LiTl2AlF6 (space group No. 225) | DD-r2SCANH with spin-orbit coupling | excess of the least direct gap over the band gap by DD-r2SCANH: 0.00 eV
KNaBr2 (space group No. 166) | DD-r2SCANH with spin-orbit coupling | excess of the least direct gap over the band gap by DD-r2SCANH: 0.00 eV
Tl2HgSnSe4 (space group No. 121) | DD-r2SCANH with spin-orbit coupling | excess of the least direct gap over the band gap by DD-r2SCANH: 0.00 eV
RbSrCl3 (space group P4/mmm) | DD-r2SCANH with spin-orbit coupling | excess of the least direct gap over the band gap by DD-r2SCANH: 0.01 eV
LuAgSe2 (space group P212121) | DD-r2SCANH with spin-orbit coupling | excess of the least direct gap over the band gap by DD-r2SCANH: 0.00 eV
AgInI4 (space group No. 82) | DD-r2SCANH with spin-orbit coupling | excess of the least direct gap over the band gap by DD-r2SCANH: 0.00 eV
BaMg5Sb4 (space group No. 164) | DD-r2SCANH with spin-orbit coupling | excess of the least direct gap over the band gap by DD-r2SCANH: 0.87 eV
scheelite-type NaTcO4 (space group I41/a) | DD-r2SCANH with spin-orbit coupling | excess of the least direct gap over the band gap by DD-r2SCANH: 0.00 eV
K2NiF4-type Sr2TiO4 | DD-r2SCANH with spin-orbit coupling | excess of the least direct gap over the band gap by DD-r2SCANH: 0.16 eV
CaMg2TeO6 (space group R3) | DD-r2SCANH with spin-orbit coupling | excess of the least direct gap over the band gap by DD-r2SCANH: 0.17 eV
PdSe6Cl2 (space group No. 14) | DD-r2SCANH with spin-orbit coupling | excess of the least direct gap over the band gap by DD-r2SCANH: 0.02 eV
MgZn3Te4 (space group No. 121) | DD-r2SCANH with spin-orbit coupling | excess of the least direct gap over the band gap by DD-r2SCANH: 0.00 eV
Si3O4Br2Cl2 (space group I41) | DD-r2SCANH with spin-orbit coupling | excess of the least direct gap over the band gap by DD-r2SCANH: 0.04 eV
LiBO2 (space group No. 92) | DD-r2SCANH | excess of the least direct gap over the band gap by DD-r2SCANH: 0.00 eV
elpasolite Rb2NaScF6 | DD-r2SCANH with spin-orbit coupling | excess of the least direct gap over the band gap by DD-r2SCANH: 0.00 eV
CaBeF4 (space group No. 141) | DD-r2SCANH | excess of the least direct gap over the band gap by DD-r2SCANH: 0.00 eV
Ba2NiH6 (space group No. 64) | DD-r2SCANH with spin-orbit coupling | excess of the least direct gap over the band gap by DD-r2SCANH: 0.00 eV
Lu3YAl4O12 (space group No. 6) | DD-r2SCANH with spin-orbit coupling | excess of the least direct gap over the band gap by DD-r2SCANH: 0.05 eV
MgSO4 (space group No. 62) | DD-r2SCANH | excess of the least direct gap over the band gap by DD-r2SCANH: 0.06 eV
Si3ON3H (space group No. 4) | DD-r2SCANH | excess of the least direct gap over the band gap by DD-r2SCANH: 0.08 eV
CaMgO2 (space group R-3m) | DD-r2SCANH | excess of the least direct gap over the band gap by DD-r2SCANH: 0.00 eV
Cs3Au3SbAs (space group No. 160) | DD-r2SCANH with spin-orbit coupling | excess of the least direct gap over the band gap by DD-r2SCANH: 0.20 eV
LiBaLaWO6 (space group No. 1) | DD-r2SCANH with spin-orbit coupling | excess of the least direct gap over the band gap by DD-r2SCANH: 0.06 eV
LuAlWO6 (space group P312) | DD-r2SCANH with spin-orbit coupling | excess of the least direct gap over the band gap by DD-r2SCANH: 0.14 eV
RbTlO2 (space group No. 166) | DD-r2SCANH with spin-orbit coupling | excess of the least direct gap over the band gap by DD-r2SCANH: 0.11 eV
BeSO4 (space group No. 9) | DD-r2SCANH | excess of the least direct gap over the band gap by DD-r2SCANH: 0.03 eV
RbNaSiF6 (space group P42/mmc) | DD-r2SCANH with spin-orbit coupling | excess of the least direct gap over the band gap by DD-r2SCANH: 0.02 eV
NaMg(SO4)F (space group No. 15) | DD-r2SCANH | excess of the least direct gap over the band gap by DD-r2SCANH: 0.00 eV
BaAl2Te4 (space group I422) | DD-r2SCANH with spin-orbit coupling | excess of the least direct gap over the band gap by DD-r2SCANH: 0.43 eV
Zr2Br3Cl (space group Pm) | DD-r2SCANH with spin-orbit coupling | excess of the least direct gap over the band gap by DD-r2SCANH: 0.40 eV
K2BiScTe4 (space group No. 166) | DD-r2SCANH with spin-orbit coupling | excess of the least direct gap over the band gap by DD-r2SCANH: 0.00 eV
Li3BAs2Se8 (space group P-4) | DD-r2SCANH with spin-orbit coupling | excess of the least direct gap over the band gap by DD-r2SCANH: 0.00 eV